First-principles data

At the DFT (r2SCAN) level, Pb2O3 (space group P21/c) shows a formation energy of -1.07 eV/atom. Experiment gives it a formation enthalpy of -491.7 kJ/mol (298 K).
According to DFT (PBEsol), monoclinic yttrium bismuth oxide (Y3BiO3) (space group C2/m) has a formation energy of -2.87 eV/atom.
At the DFT (r2SCAN) level, monoclinic indium aluminum phosphide (InAl2P3) (space group Cc) shows a formation energy of -0.62 eV/atom.
At the r2SCAN+U level, cubic manganese indium fluoride (MnInF3) (space group Pm-3m) shows a formation energy of -2.46 eV/atom.
According to hybrid DFT (HSE06), triclinic V7TaLu3SiO24 (space group P1) has a formation energy of -2.80 eV/atom.
According to DFT (r2SCAN), orthorhombic Nb4Ta8N12H (space group Amm2) (no spin) has a formation energy of -1.17 eV/atom.
According to r2SCAN+U, Ba5Mo4O16(AsO4) (space group P-1) has a formation energy of -2.53 eV/atom.
According to hybrid DFT (HSE06), Sc2Ti3O9 (space group R-3c) has a formation energy of -3.13 eV/atom.
According to r2SCAN+rVV10, trigonal rubidium indium selenide (Rb2In4Se7) (space group P31c) has a formation energy of -0.89 eV/atom.
At the DFT (r2SCAN) level, Y3ThPa3Ge2Si11 (space group Pm) shows a formation energy of -0.60 eV/atom.
At the HSEsol level, LiLaAg15Ga8Al7Se32 (space group P1) shows a formation energy of -0.71 eV/atom.
At the r2SCAN+rVV10 level, tetragonal indium gallium arsenide (InGa3As4) (space group I-42m) shows a formation energy of -0.41 eV/atom.
At the r2SCAN+rVV10 level, monoclinic barium silver carbide (Ba5Ag6C32) (space group C2/m) shows a formation energy of -0.11 eV/atom.
At the r2SCAN+rVV10 level, tetragonal Ba-Ru-Sn compound BaRuSn (space group P4/nmm) shows a formation energy of -0.37 eV/atom.
At the hybrid DFT (HSE06) level, cubic Ba16OSe15 (space group Im-3m) shows a formation energy of -2.27 eV/atom.
According to DFT (PBEsol), tetragonal beryllium aluminum carbide (BeAl2C2) (space group I-42d) has a formation energy of -0.15 eV/atom.
According to r2SCAN+rVV10, Lu2YScC3 (space group P2221) has a formation energy of -0.52 eV/atom.
According to hybrid DFT (HSE06), orthorhombic indium gallium antimonide (InGa3Sb4) (space group Pmn2_1) has a formation energy of -0.23 eV/atom.
At the r2SCAN+U level, Ca2CoMoO6 (space group P21/c) shows a formation energy of -2.50 eV/atom.
At the DFT (r2SCAN) level, cubic thulium magnesium sulfide (Tm6MgS8) (space group Fm-3m) shows a formation energy of -2.25 eV/atom.
According to r2SCAN+rVV10, hexagonal tantalum molybdenum telluride (Ta4Mo3Te14) (space group P-62c) has a formation energy of -0.35 eV/atom.
According to r2SCAN+rVV10, orthorhombic MoW3Pd2Zn2S16 (space group Cmm2) has a formation energy of -0.48 eV/atom.
According to DFT (r2SCAN), hexagonal Th-Pt compound Th3Pt5 (space group P-62m) has a formation energy of -1.32 eV/atom.
At the DFT (r2SCAN) level, cubic praseodymium ruthenium arsenide (PrRu4As12) (space group Im-3) shows a formation energy of -0.53 eV/atom.
At the DFT (r2SCAN) level, orthorhombic mercury cadmium oxide (HgCd3O4) (space group Pmn2_1) shows a formation energy of -0.94 eV/atom.
According to DFT (r2SCAN), trigonal Mg12C15H16Cl24 (space group P3) has a formation energy of -1.20 eV/atom.
According to DFT (r2SCAN), InW2N3 (space group P-6m2) has a formation energy of -0.45 eV/atom.
At the DFT (r2SCAN) level, monoclinic zinc tin sulfide (Zn9SnS10) (space group C2) shows a formation energy of -0.90 eV/atom.
At the hybrid DFT (HSE06) level, monoclinic lithium zinc aluminum telluride (LiZn6Al17Te32) (space group P2) shows a formation energy of -0.62 eV/atom.
At the r2SCAN+rVV10 level, orthorhombic titanium sulfide (Ti20S21) (space group Pmm2) shows a formation energy of -1.66 eV/atom.
At the BEEF-vdW level, NdYMg6 (space group P-43m) shows a formation energy of -0.02 eV/atom.
At the DFT (r2SCAN) level, rhombohedral platinum niobium nitride (Pt2Nb4N3) (space group R-3m) shows a formation energy of -1.00 eV/atom.